Calculated properties

- Bi$_2$S$_2$Se, As-on-Se substitution (AsSe) in a sheet, 1-in-7 replacement: PBEsol ΔE$_{sub}$ 1.83 eV